Computed values

Q: What does DD-RSH-CAM give for a Sr dopant on an Al site in YAl$_3$N$_4$ (space group Cm) (ordered alloy, Wyckoff position 2a, coordinated by 4 N at an average distance of 1.96 Å) (remark: a lower state may be missing; this method missed its lab check)?
A: The donor level (1+/0) above E$_v$ is 0.74 eV, the donor level (1+/0) below E$_c$ is 3.52 eV, the acceptor level (0/1−) above E$_v$ is 1.04 eV and the acceptor level (0/1−) below E$_c$ is 3.22 eV.

Q: What does hybrid DFT (HSE06) give for an interstitial C atom in γ-indium(II) selenide (remark: a lower state may be missing; this method missed its lab check)?
A: The acceptor level (0/1−) above E$_v$ is 0.61 eV and the acceptor level (0/1−) below E$_c$ is 0.53 eV.

Q: What does hybrid DFT (HSE06) give for a C dopant on an O site in hexagonal lanthanum(III) oxide (net spin moment: 1 μB for charge +5, 0 μB for charge +4, metastable defect configuration for charge +5) (remark: it has rearranged away from the named sites; one charge is never the lowest (negative U); an unsure charge correction; the host itself traps this carrier about as well)?
A: The transition level (5+/4+) above E$_v$ is 0.54 eV and the transition level (5+/4+) below E$_c$ is 4.70 eV.

Task: estimate the DD-r²SCAN result for an interstitial Ag atom in α-aluminium oxide (lowest-energy configuration for each charge state) (remark: the same atoms are lower as another defect; not checked against measurements).
Answer: triple donor level (3+/2+) above E$_v$ 1.93 eV, pressure coefficient of the (+3/+2) transition level relative to the valence band maximum -10 meV/GPa and ∂(E$_{CBM}$ − ε(+3/+2))/∂P 60 meV/GPa

Task: estimate the DD-RSH-CAM result for a Ca dopant on a Ga site in Ga$_7$AlAs$_8$ (space group F$\bar{4}$3m) (ordered alloy, 24g site, 4 As neighbours at a mean 2.46 Å) (remark: spin-orbit coupling matters here, and is left out; may be too deep; this method missed its lab check).
Answer: acceptor level (0/1−) above E$_v$ 0.34 eV and acceptor level (0/1−) below E$_c$ 1.37 eV

Task: estimate the DD-r²SCAN result for a Ti dopant on a Hf site paired with an interstitial Li atom in baddeleyite-type hafnium dioxide (total magnetic moment 1 μB for q = +2 and 0 μB for q = +1) (remark: the same atoms are lower as another defect; the host itself traps this carrier about as well).
Answer: double donor level (2+/1+) above E$_v$ 0.74 eV and double donor level (2+/1+) below E$_c$ 5.84 eV

Task: estimate the hybrid DFT (HSE06) result for a Mo dopant on a Si site in zirconium orthosilicate (ZrSiO$_4$) (space group I4$_1$/amd) (remark: less sure for a partly filled d or f shell; a charge may not be stable; the carriers may be the host's own; the host's gap may be too narrow).
Answer: transition level (1−/3−) above E$_v$ 6.20 eV, transition level (1−/3−) below E$_c$ 0.26 eV, transition level (3−/4−) above E$_v$ 6.30 eV and transition level (3−/4−) below E$_c$ 0.16 eV

Q: What does DD-r²SCAN give for Si on Al's site next to Y on Al's site in wurtzite AlN (space group P63mc) (in its lowest form at each charge) (remark: not checked against measurements)?
A: The acceptor level (0/1−) above E$_v$ is 6.07 eV, the pressure coefficient of the (0/-1) transition level relative to the valence band maximum is 21 meV/GPa and the ∂(E$_{CBM}$ − ε(0/-1))/∂P is 23 meV/GPa.